{"compound": "ordered Ga0.5Al0.5Sb", "space_group": "P-4m2", "system": "Mo-for-Al substitution, ordered alloy", "method": "HSE06", "most positive stable charge state [e]": 1, "lowest stable charge state q [e]": -1}
{"compound": "ordered In0.25Al0.75As", "space_group": "P-43m", "system": "Zn-for-In substitution, ordered alloy", "method": "HSE06", "remark": "not checked against measurements", "most positive stable charge state [e]": 0.00, "lowest stable charge state q [e]": -1}
{"compound": "1T-HfS2", "space_group": "P-3m1", "system": "Co on Hf's site", "method": "HSE06", "remark": "this method missed its lab check", "most positive stable charge state [e]": 0.00, "lowest stable charge state q [e]": -2}
{"compound": "tellurantimony (antimony telluride)", "system": "Re-for-Sb substitution", "method": "HSE06", "remark": "a lower state may be missing; this method missed its lab check", "most positive stable charge state [e]": 1}
{"compound": "hexagonal molybdenum disilicide", "system": "P interstitial", "method": "HSE06", "remark": "a lower state may be missing; a further charge may be stable; this method missed its lab check", "most positive stable charge state [e]": 1}
{"compound": "Al7BN8", "space_group": "Cm", "system": "Au-for-B substitution, ordered alloy", "method": "DD-RSH-CAM", "most positive stable charge state [e]": 2, "lowest stable charge state q [e]": -2}
{"compound": "hexagonal cadmium selenide", "system": "Be-for-Cd substitution", "method": "DD-RSH-CAM", "remark": "a charge may not be stable; a further charge may be stable", "most positive stable charge state [e]": 2, "lowest stable charge state q [e]": 0.00}
{"compound": "ordered Mg0.75Cd0.25Te", "space_group": "P-43m", "system": "Ru interstitial, ordered alloy", "method": "DD-RSH-CAM", "remark": "a lower state may be missing; a charge may not be stable; a further charge may be stable; this method missed its lab check", "most positive stable charge state [e]": 3, "lowest stable charge state q [e]": -1}